r2SCAN with spin–orbit coupling predicts that conduction electrons in ScAgBa2O4 (space group P4/mmm) has a 300 K Seebeck coefficient when doped to 1e+18 carriers per cubic centimeter of -629 μV K⁻¹, a 300 K Seebeck coefficient when doped to 1e+19 carriers per cubic centimeter of -431 μV K⁻¹, a 300 K Seebeck coefficient when doped to 1e+20 carriers per cubic centimeter of -238 μV K⁻¹ and a 300 K Seebeck coefficient when doped to 1e+21 carriers per cubic centimeter of -73 μV K⁻¹.

r²SCAN predicts that defect stannite zinc selenogallate (space group I-42m) (at 600 K) has a phonon frequency below which 50% of the heat is carried of 42 cm-1 and a phonon frequency below which 90% of the heat is carried of 87 cm-1.

r2SCAN with spin–orbit coupling predicts that conduction electrons in aluminium arsenite (AlAsO3) (space group R-3) has a 300 K Seebeck coefficient when doped to 1e+18 carriers per cubic centimeter of -690 μV K⁻¹, a 300 K Seebeck coefficient when doped to 1e+19 carriers per cubic centimeter of -492 μV K⁻¹, a 300 K Seebeck coefficient when doped to 1e+20 carriers per cubic centimeter of -294 μV K⁻¹ and a 300 K Seebeck coefficient when doped to 1e+21 carriers per cubic centimeter of -107 μV K⁻¹.

r2SCAN with spin–orbit coupling predicts that ZnCaGe (space group P6_3/mmc) (remark: The undoped crystal's own electrons and holes change the coefficient by 10 μV/K or more up to 10²⁰ per cm³ at 300 K, up to 10²⁰ at 600 K and up to 10²⁰ at 900 K, and the second set's often at heavier doping and lower temperature too. Those values, of which some even have their sign reversed, hang on the overlap, and on giving electrons and holes the same relaxation time. r2SCAN can close a real gap. HSE06 gives these bands no gap) has an undoped Seebeck coefficient at 300 K in the density-of-states scattering model of 104 μV K⁻¹, an undoped Seebeck coefficient at 600 K in the density-of-states scattering model of 84 μV K⁻¹ and an undoped Seebeck coefficient at 900 K in the density-of-states scattering model of 66 μV K⁻¹.

r2SCAN with spin–orbit coupling gives conduction electrons in thallous chlorate (TlClO3) (space group R3m) a (PF/τ)_max (300 K) of 24 ×10¹⁰ W/(m K² s), a (PF/τ)_max (600 K) of 57 ×10¹⁰ W/(m K² s) and a (PF/τ)_max (900 K) of 78 ×10¹⁰ W/(m K² s).

r²SCAN gives silver indium tungsten oxide (AgInW2O8) (space group P2/c) a maximum polar-mode LO frequency ωLO of 947 cm-1.

r²SCAN predicts that DySeO3Cl (space group Pnma) has a distance between the nearest selenium and oxygen atoms of 1.67 Å, a distance between the nearest dysprosium and oxygen atoms of 2.20 Å and a distance between the nearest dysprosium and chlorine atoms of 2.72 Å.

r²SCAN gives KZn4SbO7 (space group P63mc) (at 600 K) a phonon frequency below which 50% of the heat is carried for a grain size of 100 nm of 69 cm-1 and a phonon frequency below which 90% of the heat is carried for a grain size of 100 nm of 162 cm-1.

r2SCAN+rVV10 and r2SCAN predicts that PNF2 (space group Cmc2_1) has a most intense Raman peak of 624 cm-1, an area % of the strongest Raman peak of 40, a scattering efficiency per unit path length and solid angle of the strongest Raman peak of 53 ×10⁻⁹ per cm per sr, a total Raman scattering efficiency S of 130 ×10⁻⁹ per cm per sr and an average electronic permittivity εel of 2.29.

HSE06 with spin–orbit coupling gives conduction electrons in ordered CdSe0.2S0.8 (space group R3m) a (PF/τ)_max (300 K) of 1.6 ×10¹⁰ W/(m K² s), a (PF/τ)_max (600 K) of 4.4 ×10¹⁰ W/(m K² s) and a (PF/τ)_max (900 K) of 8.2 ×10¹⁰ W/(m K² s).

r²SCAN predicts that CaCd2 (space group P63/mmc) has a temperature coefficient of resistance (TCR) at 300 K of 0.35 % per K, a resistivity ρ at T = 77 K of 3.9 micro-ohm cm, a 300 K resistivity of a 8 nm line along the most conductive of the three axes of 34 micro-ohm cm, a current-weighted carrier mean free path ℓ (300 K) of 10 nm, a Drude relaxation time at 300 K of 14 fs and a κe (Wiedemann–Franz, 300 K) of 38 W/(m K).

r2SCAN and r2SCAN+rVV10 gives GeB2F8 (space group C2) an electronic dielectric constant of 2.22, an ε_ionic of 9.51, a RI of 1.49, a birefringence Δn of 0.070, a sub-gap reflectivity R of 0.039 and a clamped-ion polarisability of 8.82 Å³ per formula unit.

r2SCAN+U gives RhFeTeO6 (space group P4_2nm) a calculated bandgap of 1.1 eV.

HSE06 with spin–orbit coupling gives electrons in La3YZr4O14 (space group R-3m) a 600 K Seebeck coefficient when doped to 1e+18 carriers per cubic centimeter of -558 μV K⁻¹, a 600 K Seebeck coefficient when doped to 1e+19 carriers per cubic centimeter of -361 μV K⁻¹, a 600 K Seebeck coefficient when doped to 1e+20 carriers per cubic centimeter of -177 μV K⁻¹ and a 600 K Seebeck coefficient when doped to 1e+21 carriers per cubic centimeter of -43 μV K⁻¹.

r2SCAN with spin–orbit coupling predicts that conduction electrons in PtK2C2 (space group P-3m1) (remark: The undoped crystal's own electrons and holes change the coefficient by 10 μV/K or more up to 10¹⁸ per cm³ at 600 K and up to 10¹⁹ at 900 K, and the second set's often at heavier doping and lower temperature too. Those values hang on the gap, and on giving electrons and holes the same relaxation time. r2SCAN usually makes a gap too narrow. HSE06 gives these bands a gap of 1.32 eV) has a 600 K Seebeck coefficient when doped to 1e+18 carriers per cubic centimeter of -555 μV K⁻¹, a 600 K Seebeck coefficient when doped to 1e+19 carriers per cubic centimeter of -370 μV K⁻¹, a 600 K Seebeck coefficient when doped to 1e+20 carriers per cubic centimeter of -185 μV K⁻¹ and a 600 K Seebeck coefficient when doped to 1e+21 carriers per cubic centimeter of -57 μV K⁻¹.

r2SCAN+U predicts that Mn2CaBaO5 (space group P4/mmm) has a Ba-projected ⟨ωph⟩ of 115 cm-1, a Ca-projected ⟨ωph⟩ of 227 cm-1, a Mn-projected ⟨ωph⟩ of 283 cm-1 and an O-projected ⟨ωph⟩ of 388 cm-1.